- Ca2LaSe3 [C2/m]: N12 volume 26 Å³ per atom
- InAl3N4 [Pm], -1% biaxial strain in the (010) plane: DFT-PBEsol volume 11 Å³ per atom
- KLaRbTe4Y [P2/m]: DFT-HSE06 volume 39 Å³ per atom
- HgNa2S3SeSi [Cm]: SevenNet-0 (machine-learned potential) volume 24 Å³ per atom
- I4In2Sr [C2/m]: rev-vdW-DF2 volume 42 Å³ per atom
- K5AuO2Te [P4/mmm]: DFT-r2SCAN volume 30 Å³ per atom
- As2B3Sb [I-4m2]: DFT-PBEsol volume 15 Å³ per atom
- CoPt2Si6 [P-3m1]: PET-OMat-S (machine-learned potential) volume 15 Å³ per atom
- AlSSbSi [P3m1]: rev-vdW-DF2 volume 26 Å³ per atom
- BaO3Sc [Pm-3m]: SCAN volume 15 Å³ per atom
- TaZn2 [I4/mmm]: DFT-r2SCAN volume 15 Å³ per atom
- YLaRu2Sn2 [P4mm]: DFT-r2SCAN volume 24 Å³ per atom